First-principles data

Q: What does PET-OMAD-S (machine-learned potential) give for ZrVPd<sub>2</sub>Si<sub>4</sub> (Pmmm, #47)?
A: The ΔE<sub>f</sub> is -0.58 eV/atom.

Q: What does DFT-LDA give for NaPbSb (P6<sub>3</sub>mc, #186) (remark: doubtful: it relaxed to a cell whose proportions differ from the given one's by over 8%)?
A: The ΔE<sub>f</sub> is -0.22 eV/atom.

Task: estimate the r2SCAN meta-GGA result for La<sub>2</sub>InO<sub>2</sub> (I4/mmm, #139) (-1.6% (001) biaxial strain).
Answer: electronic density of states near the Fermi level (within about 0.2 eV) 0.802 states/eV per atom, total energy per atom referenced to zero strain 3.877 meV per atom and average in-plane normal stress (+ tensile, − compressive) -1.906 GPa

Q: What does r2SCAN meta-GGA give for Mn<sub>2</sub>Zr<sub>2</sub>CGe<sub>2</sub> (I4/mmm, #139) (remark: doubtful)?
A: The local orbital moment on the most magnetic species is 0.001 Bohr magnetons.

Task: estimate the MACE-MPA-0 (machine-learned potential) result for GaAl2B2Sb5 (R3m) (at 2 GPa).
Answer: volume per atom 24.3 A^3/atom

Task: estimate the DFT (PBEsol) result for SrTiH4 (R-3m) (at 2 GPa).
Answer: calculated bandgap 0.00 eV

Q: What does DFT-LDA give for ordered Ga<sub>0.5</sub>Al<sub>0.5</sub>As<sub>0.5</sub>Sb<sub>0.5</sub> (P3m1, #156)?
A: The elastic stiffness coefficient c<sub>44</sub> is 28.64 GPa, the polycrystalline Poisson's ratio ν (Hill average) is 0.263, the empirically estimated Vickers hardness is 5.249 GPa, the polycrystalline longitudinal elastic wave velocity v<sub>l</sub> is 4.733 km s⁻¹, the transverse acoustic velocity v<sub>T</sub> in polycrystalline form is 2.684 km s⁻¹ and the elastic Debye temperature θ<sub>D</sub> is 302.9 K.

Task: estimate the r2SCAN meta-GGA result for Sc<sub>2</sub>GeO<sub>5</sub> (C2/c, #15) (+2% [010] uniaxial strain).
Answer: longest Sc–X distance (X = first-shell neighbor) 2.191 angstrom and average transverse strain -0.595 %